First-principles data

ωB97X-D3(BJ) run on reactant complex of the gas-phase ligand exchange Rh(C2H4)2Cp + AlCl3 → Rh(C2H4)2Cl + AlCpCl2, multiplicity = 1 finished: entropy change from the isolated reactants at 298 K and 1 bar = -196.2 J/(mol K), Rh–Al distance for the extra bond between the two reactants = 2.57 Å, MBO of the extra Rh–Al bond between the two reactants = 0.39, net Hirshfeld charge on the first reactant moiety = 0.48 e